gas-phase reaction Al(CH3CH(CH2)CH3)2Cp → AlCp + CH3CH(CH3)CH2CH2CH(CH3)CH3
functional: CCSD(T)//PBE0-D3(BJ)
remark: not checked against measurements
molar reaction enthalpy at 298 K: 25.4 kJ/mol

gas-phase reaction ZrCp2Me2 + NH3 → ZrCp2Me(NH2) + CH4
functional: r²SCAN-D4//PBE0-D3(BJ)
remark: not checked against measurements
enthalpy change of the reaction at 298 K: -110.5 kJ/mol

gas-phase oxidative addition of SiH4 to IrH(CO)3 to form IrH2(SiH3)(CO)3
functional: PBE0-D3(BJ)//ωB97X-D3(BJ)
remark: the same calculation in ωB97M-V missed its lab check on transition metals' reaction enthalpies
ΔH of reaction at 298 K: -115.7 kJ/mol

the gas-phase ligand exchange RuOF4 + Al(CH3)3 → RuO(CH3)F3 + Al(CH3)2F
functional: CCSD(T)//ωB97X-D3(BJ)
remark: not checked against measurements
ΔH of reaction at 298 K: -253.6 kJ/mol

gas-phase reaction Rh(EtCp)(C2H4)2 + NH3 → Rh(NH2)(C2H4)2 + EtCpH
functional: ωB97M-V//PBE0-D3(BJ)
remark: not checked against measurements
enthalpy change of the reaction at 298 K: 212.1 kJ/mol
ΔG (298 K, 1 bar): 198 kJ/mol
ΔG (500 K, 1 bar): 187 kJ/mol
ΔG (700 K, 1 bar): 175 kJ/mol

gas-phase reaction Mo(N(CH3)2)4 → Mo(CH3NCH2)(N(CH3)2)2 + HN(CH3)2
functional: ωB97M-V//PBE0-D3(BJ)
remark: not checked against measurements
molar reaction enthalpy at 298 K: 157.1 kJ/mol

gas-phase reaction Be(OiPr)2 → BeH(OiPr) + Me2CO
functional: ωB97M-V//PBE0-D3(BJ)
remark: not checked against measurements
enthalpy change of the reaction at 298 K: 181.9 kJ/mol
ΔG (298 K, 1 bar): 131 kJ/mol
ΔG (500 K, 1 bar): 95 kJ/mol
ΔG (700 K, 1 bar): 59 kJ/mol

gas-phase reaction BEtCl2 → BHCl2 + C2H4
functional: ωB97M-V//PBE0-D3(BJ)
remark: not checked against measurements
enthalpy change of the reaction at 298 K: 146.5 kJ/mol
ΔG (298 K, 1 bar): 102 kJ/mol
ΔG (500 K, 1 bar): 72 kJ/mol
ΔG (700 K, 1 bar): 42 kJ/mol

gas-phase reaction TeHI → Te + HI
functional: PBE0-D3(BJ)
remark: not checked against measurements; spin-orbit coupling is treated only roughly
enthalpy change of the reaction at 298 K: 147.5 kJ/mol
molar reaction entropy Δ_rS_m at 298 K and 1 bar: 97 J/(mol K)

Ga(C2H5)3 + HI → Ga(C2H5)2I + C2H6 (gas-phase protonolysis)
functional: ωB97M-V//ωB97X-D3(BJ)
ΔH of reaction at 298 K: -168.0 kJ/mol
ΔGr at 1 bar and 100 °C: -168.2 kJ/mol
ΔGr at 1 bar and 200 °C: -168.5 kJ/mol
ΔGr at 1 bar and 300 °C: -168.6 kJ/mol
ΔGr at 1 bar and 400 °C: -168.6 kJ/mol

WOCl4 + H2O2 → WO(OOH)Cl3 + HCl (gas-phase protonolysis)
functional: PBE0-D3(BJ)//ωB97X-D3(BJ)
remark: the same calculation in ωB97M-V missed its lab check on transition metals' reaction enthalpies
ΔH of reaction at 298 K: -7.4 kJ/mol

gas-phase oxidative addition of SiH2Cl2 to PtCl2(CO)2 to form PtH(SiHCl2)Cl2(CO)2
functional: ωB97M-V//ωB97X-D3(BJ)
remark: this method missed its lab check on transition metals' reaction enthalpies
ΔH of reaction at 298 K: 11.3 kJ/mol
ΔGr at 1 bar and 100 °C: 71.2 kJ/mol
ΔGr at 1 bar and 200 °C: 88.3 kJ/mol
ΔGr at 1 bar and 300 °C: 105.3 kJ/mol
ΔGr at 1 bar and 400 °C: 122.3 kJ/mol